compound & symmetry & theory & remark & ΔE$_{mix}$ vs. I$\bar{4}$2m Ag$_{4}$Br$_{3}$I and I$\bar{4}$2m Na$_{4}$Br$_{3}$I [meV per atom] \\
\hline
NaAg$_{3}$Br$_{3}$I & Cm & HSE06 & doubtful: it includes the strain energy of another functional's geometry & -1.637 \\